HfMn6Sn6 (space group P6/mmm), (10-11) surface, 4.1 Å film | DFT (PBEsol) | mean NN distance: 2.660 Å | extent of the slab's atomic coordinates along the surface normal: 3.391 Å | min. internuclear distance: 2.560 Å
(110) monoclinic zirconia surface, 10.9 Å thick | HSE06 hybrid DFT | E_surf: 1.3 J m⁻²; vs lab value: ZrO2 (monoclinic, P21/c): mean surface energy 2.9 J/m² (surface enthalpy, hydrated surface, averaged over facets, calorimetry on nanoparticles)
ordered CuI0.75Cl0.25 (space group #111), sulfur on the iodine site (site 1 of 2), ε_biaxial = -1%, strain plane (001) in the ordered-cell basis, S doping level 8.33% | DFT (PBEsol) | unit-cell parameter a: 5.733 Å | average bond length at the dopant site (4 nearest neighbors): 2.174 Å | volumetric strain based on volume per atom: -1.964 %
Ni2GaS3 (space group #9), neutral missing sulfur atom (site 3 of 3), calculated in a cell of 36 atoms | rMS-RPBEl | density of states within about 0.4 eV of the Fermi energy: 0.816 states/eV per atom
ordered Mg0.125Cd0.875Te (space group #42), neutral missing tellurium atom (site 1 of 4), calculated in a cell of 32 atoms | RS-DDH | computed widest gap in the density of states around E_F: 1.855 eV | computed energy of the lowest unoccupied state relative to the highest occupied state: 1.855 eV
Rb2NbBr2I4 (space group #12) | PBEsol+DMFT | largest screened d-shell local moment in the paramagnetic phase: 0.987 μ_B | largest instantaneous d-electron local moment: 1.724 μ_B
MgLaPd2Ga (space group #119), zirconium on the lanthanum site, 1 of 5 replaced | r2SCAN meta-GGA | energy of substitution: 1.3 eV
SrCaMgP2, (110) surface slab, slab thickness of about 8 Å, surface indexed in the ordered cell | r2SCAN meta-GGA | EA: 1.9 eV
(110) Sr2MgSb2 surface (space group #36), 9.2 Å thick | HSE06 hybrid DFT | mean NN distance: 2.959 Å | extent of the slab's atomic coordinates along the surface normal: 8.600 Å | min. internuclear distance: 2.759 Å
ordered SrHf0.5Ti0.5O3 (space group #12), neutral interstitial fluorine, supercell size: 30 atoms, reference: pure elements | r²SCAN+rVV10 (remark: doubtful: it includes the strain energy of another functional's geometry) | ΔE_f: -0.4 eV
(001) Au5Zn2Ga2 surface (space group #12), 10.5 Å thick | HSEsol | electron work function: 4.4 eV
(110) Ti5Zn4Al surface (space group #123), 7.9 Å thick | DFT (PBEsol) | density of states within about 0.2 eV of the Fermi energy: 1.129 states/eV per atom | near-E_F spin polarization: -1.46 % | largest local spin magnetic moment μ_spin: 0.942 μ_B
MgZnSeTe (space group R3m) | HISS | computed widest gap in the density of states around E_F: 2.870 eV | computed energy of the lowest unoccupied state relative to the highest occupied state: 2.870 eV
PdNiGe2 (space group P21/m), (010) surface, 7.0 Å film | HSE06 hybrid DFT (remark: doubtful: it includes the strain energy of another functional's geometry) | E_surf: 1.4 J m⁻²
Y4ScGa3C4O4 (space group #6) | DFT (PBEsol) | formation energy from the elements: -1.5 eV/atom
NaNpCO5 (space group Pmn21), neutral O vacancy (site 4 of 4), 32-atom cell | HSE06 hybrid DFT | computed energy of the lowest unoccupied state relative to the highest occupied state: 3.680 eV | net spin magnetisation per cell: 8 μ_B | largest local spin magnetic moment μ_spin: 2.143 μ_B